Simulation summary

Calculations on a substrate-free ZrO2 film 6 cation layers thick, cut parallel to the (001) plane of the monoclinic P21/c crystal (2×1 cell, bare, doped with 1 Ge for Zr per 54 Å² cell, dopants in the outermost cation layer) with r2SCAN on r2SCAN+rVV10 geometries (remark: the same calculation in r2SCAN+rVV10 missed its lab check; the doped film is only metastable with the dopants in the middle) yield an E_seg of Ge from mid-film, negative = favorable of -1.122 eV per Ge.
Calculations on a substrate-free Hf0.5Zr0.5O2 film 6 cation layers thick, cut parallel to the (001) plane of the monoclinic P21/c crystal (Hf and Zr in alternate planes, 2×1 cell, bare, doped with 1 Ge for Hf per 53 Å² cell, dopants in the second cation layer at the face with the lower vacuum level before doping) with r2SCAN+rVV10 (remark: this method missed its lab check) yield an E_seg of Ge from mid-film, negative = favorable of -0.086 eV per Ge.